{"formula": "orthorhombic Ge2Mo2TiZr", "sg": "No. 31", "xc": "WC", "remark": "doubtful: it includes the strain energy of another functional's geometry", "excess enthalpy over a mechanical mixture of Pnma ZrMoGe and Pnma TiMoGe [meV/atom]": 11.88}
{"formula": "monoclinic Ge4Mo4Ti3Zr", "sg": "No. 6", "xc": "mBEEF", "remark": "doubtful: it includes the strain energy of another functional's geometry", "excess enthalpy over a mechanical mixture of Pnma ZrMoGe and Pnma TiMoGe [meV/atom]": 10.08}